Simulation summary

Task: estimate the HSE06 result for La2Cu3Al (10-10) (space group P63/mmc) (slab thickness = 14.4 Å).
Answer: DOS within ~0.2 eV of EF 0.432 states/eV per atom